trigonal Cr1 Gd1 Ir1 O6 (P-31c, No. 163); r2SCAN+U; net spin moment: 0.8 Bohr magnetons per atom
tetragonal Mg5 Sc4 Zr4 (I4/m, No. 87); r²SCAN; net spin moment: 0.3 Bohr magnetons per atom
rhombohedral K1 Pu1 S2 (R-3m, No. 166); r2SCAN+rVV10; net spin moment: 1.2 Bohr magnetons per atom
Na3Zn2PdO6 (C2/m); r²SCAN; net spin moment: 0.1 Bohr magnetons per atom
rhombohedral Cr1 O2 Sn1 (R-3m, No. 166); r2SCAN+U; net spin moment: 0.7 Bohr magnetons per atom
orthorhombic Al1 Au1 Ti1 Zn1 (Pmmm, No. 47); r²SCAN; net spin moment: 0.0 Bohr magnetons per atom
rhombohedral Mn1 Pt3 Sb8 (R-3, No. 148); r²SCAN; net spin moment: 0.0 Bohr magnetons per atom
Mn2NiZn (P4mm); r²SCAN; net spin moment: 0.0 Bohr magnetons per atom
hexagonal Al1 Fe3 Ta2 (P6₃/mmc, No. 194); r²SCAN; net spin moment: 0.0 Bohr magnetons per atom
tetragonal Ag1 La3 (P4/mmm, No. 123); r²SCAN; net spin moment: 0.2 Bohr magnetons per atom
rhombohedral Br6 Hg1 In2 Np1 (R3, No. 146); r2SCAN+rVV10; net spin moment: 0.0 Bohr magnetons per atom
rhombohedral H6 Li1 Mn3 O24 Se8 (R-3, No. 148); r2SCAN+U; net spin moment: 0.3 Bohr magnetons per atom
PdHfF6 (P-31c); r²SCAN; net spin moment: 0.0 Bohr magnetons per atom
cubic Ir1 Ni1 Ti1 Zn1 (F-43m, No. 216); r²SCAN; net spin moment: 0.1 Bohr magnetons per atom
triclinic Ag2 Ba1 S3 Se1 V1 (P1, No. 1); r²SCAN; net spin moment: 0.1 Bohr magnetons per atom
tetragonal Fe1 Pd12 Sb3 (P4/mmm, No. 123); r²SCAN; net spin moment: 0.3 Bohr magnetons per atom
FeNi3Pd6 (P21/m); r²SCAN; net spin moment: 0.8 Bohr magnetons per atom
Li4Ce3PaSe8 (R-3m); r²SCAN; net spin moment: 0.3 Bohr magnetons per atom
tetragonal As1 Cl12 Rb4 Rh1 (P4/mmm, No. 123); r2SCAN+rVV10; net spin moment: 0.0 Bohr magnetons per atom
tetragonal Co3 Ga5 (P-4n2, No. 118); r²SCAN; net spin moment: 0.0 Bohr magnetons per atom
monoclinic Ba5 Mg1 (C2/m, No. 12); r²SCAN; net spin moment: 0.0 Bohr magnetons per atom
orthorhombic Fe2 Ni5 Rh1 (Pbam, No. 55); r²SCAN; net spin moment: 1.3 Bohr magnetons per atom
CsCrSnSe4 (Pm); r2SCAN+rVV10; net spin moment: 0.0 Bohr magnetons per atom
orthorhombic Mg3 Mn2 O8 (Cmce, No. 64); r2SCAN+U; net spin moment: 0.0 Bohr magnetons per atom